First-principles data

RbCeSeS in #160
functional: r2SCAN+rVV10 shifted to the HSE06 gap
lowest photon energy with direct absorption coefficient α_dir ≥ 1 μm⁻¹: 3.08 eV
calculated offset of the absorption onset above the band gap: 0.01 eV
lowest photon energy with direct absorption coefficient α_dir ≥ 10 μm⁻¹: 5.23 eV
direct absorption coefficient at 589 nm: 0.00 per μm
ideal solar cell efficiency η (thickness L = 0.5 μm, direct absorption): 3.0 %

BiCm3O3 in #12
functional: r2SCAN shifted to the HSE06 gap
lowest photon energy with direct absorption coefficient α_dir ≥ 1 μm⁻¹: 0.76 eV

Ra2CaPuO6 in #12
functional: r2SCAN shifted to the HSE06 gap
lowest photon energy with direct absorption coefficient α_dir ≥ 1 μm⁻¹: 2.96 eV
calculated offset of the absorption onset above the band gap: 0.15 eV
lowest photon energy with direct absorption coefficient α_dir ≥ 10 μm⁻¹: 4.27 eV
direct absorption coefficient at 589 nm: 0.00 per μm
ideal solar cell efficiency η (thickness L = 0.5 μm, direct absorption): 2.7 %

BaCoF4 in #140
functional: r2SCAN+U shifted to the HSE06 gap
lowest photon energy with direct absorption coefficient α_dir ≥ 1 μm⁻¹: 5.09 eV
calculated offset of the absorption onset above the band gap: 0.30 eV
lowest photon energy with direct absorption coefficient α_dir ≥ 10 μm⁻¹: 7.37 eV
direct absorption coefficient at 589 nm: 0.00 per μm
ideal solar cell efficiency η (thickness L = 0.5 μm, direct absorption): 0.0 %

Ba2YbTaO6 in #148
functional: r2SCAN shifted to the HSE06 gap
lowest photon energy with direct absorption coefficient α_dir ≥ 1 μm⁻¹: 5.03 eV
calculated offset of the absorption onset above the band gap: 0.10 eV
lowest photon energy with direct absorption coefficient α_dir ≥ 10 μm⁻¹: 5.10 eV
direct absorption coefficient at 589 nm: 0.00 per μm
ideal solar cell efficiency η (thickness L = 0.5 μm, direct absorption): 0.0 %